First-principles data

With rev-vdW-DF2, we obtain for an ordered monolayer of the phosphonic acid C12H27O3P (R-PO(OH)2 → RPO3* + H2, R = dodecyl) on unfunctionalized TiN(100) (3.74 molecules per nm², 1 per cell) (remark: this kind of calculation missed its lab check; such tilts were far too large) a chain tilt θt away from the perpendicular to the surface of 47 degrees.

With LAK on r2SCAN geometries, we obtain for an O atom (bonded to 2 In and 1 Ga at 1.82 to 2.16 Å) in a-InGaZnO (In:Ga:Zn = 4:1:1) (defect-free, quenched sample 3) (remark: such values missed their lab check; a learned potential made the glass) a ¹⁷O quadrupolar coupling constant C_Q of 5.13 MHz.

With PBEsol on r2SCAN+rVV10 geometries, we obtain for perovskite-type SrTiO₃ in which zirconium replaces 1 of the titanium atoms in 4 formula units ((001) film clamped to the lattice of SrRuO3, space group P4, pseudocubic axes a ≤ b) (remark: not checked against measurements; functionals give different space groups; for one orientation of the dopants) a mean Z*aa(Ti) of 6.90 e, a bb component of the Born effective charge tensor averaged over Ti sites of 6.90 e, an average Born effective charge of Ti along the c axis of 6.11 e, a mean Z*aa(O) of -3.10 e, a bb component of the Born effective charge tensor averaged over O sites of -3.10 e and an average Born effective charge of O along the c axis of -2.95 e.

Calculations on bis(ethylcyclopentadienyl)ruthenium adsorbed on a full inhibitor layer of (dimethylamino)trimethylsilane (bound by SiMe3(NMe2) + H* → SiC3H9* + C2H7N; 2.5 per nm²) on model ruthenium native oxide, disordered RuO₂ on Ru(0001), OH density 3.8 per nm² (1.57 nm² cell, gas at 10 Pa) with transition-state theory on rev-vdW-DF2//r2SCAN+rVV10 (remark: not checked against measurements; its electronic state is in doubt; one patch of a glass that a learned potential made; with estimated vibrations) yield a log10(equilibrium coverage) of the molecularly adsorbed species at 250 °C, as a fraction of sites and with reactions neglected of -9.2.

Calculations on one W atom on free-standing monolayer 1T-SnS2 with two S vacancies, one in each face and as close as they can be with HSE06+rVV10 on r2SCAN+rVV10 geometries (remark: the same calculation in r2SCAN+rVV10 missed its lab check) yield a transition-state energy relative to the isolated atom, for passage through the sheet of -4.92 eV and a relative energy of the pass-through transition state (zero: adatom on pristine sheet) of -0.34 eV.

Calculations on an O atom (of a hydroxyl; neighbours Ga at 1.96 Å (which has 4 O), Zn at 1.99 Å (4 O), Zn at 2.14 Å (4 O); H at 1.017 Å; 1.02 Å from the defect) at interstitial H (charge -1; as a hydroxyl; nearest metals Ga at 2.4 Å, Zn at 2.5 Å, Zn at 2.5 Å, Zn at 2.7 Å and Ga at 2.7 Å) in a-InGaZnO (In:Ga:Zn = 1:3:2) with HSE06 on r2SCAN geometries (remark: such values missed their lab check; a learned potential made the glass; metals trap two of the electrons, and in HSE06 such forms are almost never as stable as charge +1; includes a lasting rearrangement of the glass; the sign means little, as η is near 1) yield a ¹⁷O quadrupolar coupling constant C_Q of 3.53 MHz and an asymmetry parameter η of the electric field gradient tensor of 0.94.

Calculations on the band of the symmetric Si-H stretch of SiH2 bonded to C and Si (one mode per cell) at the reacting site after the step SiH3CH3(g) → SiH2CH3* + H* (at an adatom and the nearest rest atom (bare Si and bare Si)) on clean Si(111)-2×2 with adatoms (1.5 nm² cell) with rev-vdW-DF2 (remark: not checked against measurements; the product may have lower forms) yield an integrated IR absorption intensity per cell, polarised along the surface normal of 9.2 km/mol.

With LC-ωPBE-D3(BJ)/SMD//B3LYP-D4 with no outer waters, we obtain for the formation of [Zr(CHO₂)(OH)₃(H₂O)₂] and H₂O from [Zr(OH)₄(H₂O)₂] and CH₂O₂ in aqueous solution (ligand, in any protonation state: formate) (remark: not checked against measurements, and ωB97M-V/SMD's mean absolute error on binding constants is 8.1 log units) a decimal logarithm of the equilibrium constant K at 25 °C of 6.3.

With r²SCAN, we obtain for C substituting for Si at the coincidence interface of Si-terminated CoSi2(111) with Ru(0001) (one solute atom per 0.86 nm², matched at 7:13 surface cells, rotated by 5.2°, Ru strained by 2% and 2%) (remark: not checked against measurements; an idealized interface, with no sites tried inside the Ru; the conductor would break within itself first) a free-surface segregation energy from a substitutional site in bulk CoSi2 (negative if bound) (solute on the Ru fracture surface) of -1.87 eV.

With optB88-vdW//r2SCAN+rVV10, we obtain for the reaction CF3C2H4SH → C3H4F3S* + H* (by S-H scission) on amorphous HfO2 with 6.7 OH per nm² (1.19 nm² cell) (remark: r2SCAN+rVV10 missed its lab check on barriers; one patch of a glass that a learned potential made) a surface reaction barrier starting from the adsorbed state of 0.20 eV and a transition-state energy referenced to the reactants at infinite separation of -0.98 eV.

With RPBE ΔSCF on r2SCAN+rVV10 geometries, we obtain for a surface Si atom (bonded to 4 Ni and Si, and to F of the adsorbate; 0.1 Å above the adsorbate-free surface's top heavy atom; one of 2 alike) beside reacted XeF2 (split into Xe (on Ni) and 2 × F (on Si)) on bare NiSi(010), in the setting Pnma, whose b is the shortest axis (coverage 0.89 per nm²) (remark: its lab check passed, but had no case like this; the thin slab distorts; the surface is metastable, as it has a lower form; other products may be lower) a Si 2p3/2 binding energy (referenced to the Fermi level, calibrated to one measured line) of 100.12 eV and a Si 2p3/2 CLS relative to the substrate component of 0.44 eV.

With r2SCAN-D4//ωB97X-D3(BJ), we obtain for gaseous Hthd (name: 2,2,6,6-tetramethyl-3,5-heptanedione (enol)) an adiabatic ionisation energy of 8.15 eV.